{"compound": "MgZnCdSSe2", "space_group": "Cc", "method": "WC", "remark": "doubtful: it includes the strain energy of another functional's geometry", "ΔEf [eV per atom]": -0.9}
{"compound": "trigonal IrRbSe2", "space_group": "P-3m1", "method": "rSCAN", "electron effective mass [m₀]": 0.37}
{"compound": "tetragonal AlScN2", "space_group": "I4_1/amd", "method": "DFT-HSE06", "cell volume per atom [Å^3/atom]": 10}
{"compound": "monoclinic Al3Ga2As5", "space_group": "Cm", "method": "DFT-HSE06", "lowest optical-branch frequency at the BZ center (negative for an imaginary mode) [cm-1]": 76.04}
{"compound": "monoclinic HgSn2MgS4", "space_group": "P2/m", "method": "TASK", "DOS within ~0.2 eV of EF [states/eV per atom]": 0.163}
{"compound": "tetragonal YAl2", "space_group": "I4/mmm", "method": "OFR2", "DOS within ~0.2 eV of EF [states/eV per atom]": 0.689, "average electron speed at the Fermi level [10⁵ m/s]": 5.291}
{"compound": "rhombohedral SrBa2SeO6", "space_group": "R-3", "system": "in the Ba2SrTeO6 lattice", "method": "r2SCANh", "theoretical band-gap energy [eV]": 3.6}
{"compound": "monoclinic ZrCa2GeN4", "space_group": "P2/m", "system": "at a pressure of 4 GPa", "method": "DFT-HSE06", "cell volume per atom [Å^3/atom]": 12}
{"compound": "LaFeMnSi2", "space_group": "I-4m2", "method": "MACE-MPA-0 (machine-learned potential)", "lowest optical-branch frequency at the BZ center (negative for an imaginary mode) [cm-1]": 134.2}
{"compound": "B20 AlPt", "space_group": "P2_13", "system": "+2.25% shear deformation between [110] and [001]", "method": "SevenNet-0 (machine-learned potential)", "strain energy [meV atom⁻¹]": 0.798, "shear stress τ [GPa]": 0.768}
{"compound": "trigonal ZnCdSSe", "space_group": "P3m1", "system": "-1.6% isotropic strain within the (0001) plane", "method": "Stillinger-Weber (force field)", "lowest optical-branch frequency at the BZ center (negative for an imaginary mode) [cm-1]": 40.21}
{"compound": "tetragonal Rb3CsS2", "space_group": "P-4m2", "method": "PET-OMat-S (machine-learned potential)", "G_Hill [GPa]": 6.83, "isotropic Young's modulus in the Voigt–Reuss–Hill (VRH) scheme [GPa]": 17.77, "C11 [GPa]": 23.56, "C12 [GPa]": 12.80, "C13 [GPa]": 8.03, "C33 [GPa]": 28.55}